Calculated properties

Formula  Space group  System  Method  Result
RbKBr2  Fm-3m, no. 225  lattice fixed to that of RbKCl2  r²SCAN  calculated smallest direct gap 5.646 eV
RbCN  Pmmn, no. 59  -  optB88-vdW  hole mass (harmonic mean over directions) 2.311 m_e